Simulation summary

rev-vdW-DF2 on r²SCAN+rVV10 geometries gives one triplet O2 molecule in Al3O3N (amorphous) (at one cell's bottleneck, centred 1.4 Å from the nearest atom of the undisturbed glass, closest contact O to Al 2.03 Å) (remark: not checked against measurements; a learned potential made the glass; bonds of the glass change; the search can miss sites where the gas takes an electron or reacts; for the intact gas, which may also react with the glass; the gas reacts beyond the saddle; the gas is partly an ion, which semilocal DFT favours; some of the gas's spin passes to the glass; another electronic state may be lower) a barrier to diffusion (highest point of the easiest path through the glass, relative to the lowest site) of 2.92 eV.